Calculated properties

Calculations on a surface Al atom (bonded to 5 O, and to N of the adsorbate; 1.9 Å below the adsorbate-free surface's top heavy atom) beside reacted Al(NMe2)3 (turned into C6H19AlN3 (with H from the slab, on Al and O)) on amorphous Al₂O₃ surface at a coverage of 7.2 OH per nm² (adsorbed at a surface density of 0.90 × 10¹⁴ per cm²) with HSE06 ΔSCF on r²SCAN+rVV10 geometries (remark: its lab check passed, but had no case like this; one small patch, and a learned potential made the glass; the surface is metastable, as it has a lower form; other products may be lower) yield an EB(Al 2p3/2) − EB(substrate Al 2p3/2) of 0.43 eV.